{"compound": "PdSnS", "space_group": "P213", "system": "temperature: 300", "method": "Boltzmann equation in PET-MAD, on a structure that the potential relaxed and DFT didn't", "mean lattice thermal conductivity at 300 K by the Boltzmann equation in a learned potential [W/(m K)]": 12.61, "lattice thermal conductivity in its best direction at 300 K by the Boltzmann equation in a learned potential [W/(m K)]": 12.61, "lattice thermal conductivity in its worst direction at 300 K by the Boltzmann equation in a learned potential [W/(m K)]": 12.61, "ratio of the best direction's lattice thermal conductivity to the worst's at 300 K by the Boltzmann equation in a learned potential": 1.00, "mean lattice thermal conductivity with one isotope of each element at 300 K by the Boltzmann equation in a learned potential [W/(m K)]": 13.05, "mean width of the phonons, as a share of their frequency, at 300 K by the Boltzmann equation in a learned potential [%]": 0.69}
{"compound": "MoSI", "space_group": "F-43m", "system": "temperature: 300", "method": "Boltzmann equation in PET-MAD, on a structure that the potential relaxed and DFT didn't", "mean lattice thermal conductivity at 300 K by the Boltzmann equation in a learned potential [W/(m K)]": 3.55, "lattice thermal conductivity in its best direction at 300 K by the Boltzmann equation in a learned potential [W/(m K)]": 3.55, "lattice thermal conductivity in its worst direction at 300 K by the Boltzmann equation in a learned potential [W/(m K)]": 3.55, "ratio of the best direction's lattice thermal conductivity to the worst's at 300 K by the Boltzmann equation in a learned potential": 1.00, "mean lattice thermal conductivity with one isotope of each element at 300 K by the Boltzmann equation in a learned potential [W/(m K)]": 3.58, "mean width of the phonons, as a share of their frequency, at 300 K by the Boltzmann equation in a learned potential [%]": 1.29}
{"compound": "V5GaC2", "space_group": "Immm", "system": "temperature: 300", "method": "Boltzmann equation in PET-MAD, on a structure that the potential relaxed and DFT didn't", "remark": "without scattering by electrons; metallic, and in good metals electrons carry most of the heat; the lattice part leaves out scattering by electrons, so may be too high", "mean lattice thermal conductivity at 300 K by the Boltzmann equation in a learned potential [W/(m K)]": 26.20, "lattice thermal conductivity in its best direction at 300 K by the Boltzmann equation in a learned potential [W/(m K)]": 38.73, "lattice thermal conductivity in its worst direction at 300 K by the Boltzmann equation in a learned potential [W/(m K)]": 17.23, "ratio of the best direction's lattice thermal conductivity to the worst's at 300 K by the Boltzmann equation in a learned potential": 2.25, "mean lattice thermal conductivity with one isotope of each element at 300 K by the Boltzmann equation in a learned potential [W/(m K)]": 26.71, "lattice thermal conductivity along a at 300 K by the Boltzmann equation in a learned potential [W/(m K)]": 38.73}
{"compound": "infinite-layer CaCuO2", "system": "temperature: 300", "method": "Boltzmann equation in PET-OMat, on a structure that the potential relaxed and DFT didn't", "remark": "without scattering by spins", "mean lattice thermal conductivity at 300 K by the Boltzmann equation in a learned potential [W/(m K)]": 6.93, "lattice thermal conductivity in its best direction at 300 K by the Boltzmann equation in a learned potential [W/(m K)]": 8.26, "lattice thermal conductivity in its worst direction at 300 K by the Boltzmann equation in a learned potential [W/(m K)]": 4.29, "ratio of the best direction's lattice thermal conductivity to the worst's at 300 K by the Boltzmann equation in a learned potential": 1.93, "mean lattice thermal conductivity with one isotope of each element at 300 K by the Boltzmann equation in a learned potential [W/(m K)]": 7.00, "lattice thermal conductivity along a at 300 K by the Boltzmann equation in a learned potential [W/(m K)]": 8.26}
{"compound": "SrBi2O6", "space_group": "P-31m", "system": "temperature: 300", "method": "Boltzmann equation in PET-MAD, on a structure that the potential relaxed and DFT didn't", "mean lattice thermal conductivity at 300 K by the Boltzmann equation in a learned potential [W/(m K)]": 6.38, "lattice thermal conductivity in its best direction at 300 K by the Boltzmann equation in a learned potential [W/(m K)]": 7.61, "lattice thermal conductivity in its worst direction at 300 K by the Boltzmann equation in a learned potential [W/(m K)]": 3.92, "ratio of the best direction's lattice thermal conductivity to the worst's at 300 K by the Boltzmann equation in a learned potential": 1.94, "mean lattice thermal conductivity with one isotope of each element at 300 K by the Boltzmann equation in a learned potential [W/(m K)]": 6.39, "mean width of the phonons, as a share of their frequency, at 300 K by the Boltzmann equation in a learned potential [%]": 1.22}
{"compound": "HfGeTe4", "space_group": "Cmc21", "system": "temperature: 300", "method": "Boltzmann equation in PET-MAD, on a structure that the potential relaxed and DFT didn't", "mean lattice thermal conductivity at 300 K by the Boltzmann equation in a learned potential [W/(m K)]": 2.57, "mean lattice thermal conductivity with one isotope of each element at 300 K by the Boltzmann equation in a learned potential [W/(m K)]": 2.61, "mean width of the phonons, as a share of their frequency, at 300 K by the Boltzmann equation in a learned potential [%]": 1.27, "share of the lattice thermal conductivity that is tunnelling between modes at 300 K by the Boltzmann equation in a learned potential [%]": 1.45, "share of the heat-carrying phonons' scattering that is by four-phonon collisions at 300 K by the Boltzmann equation in a learned potential [%]": 5.3, "free path beyond which half of the heat is carried at 300 K by the Boltzmann equation in a learned potential [nm]": 32.5}